DFT results

Q: What does PBEsol at r²SCAN's lattice give for V_O-H_i in theta-Al2O3 (charge +1, at a 3-fold site of O, Cs symmetry) (remark: the H fills the vacancy)?
A: The minimum H-Al bond distance at the defect site is 1.727 Å.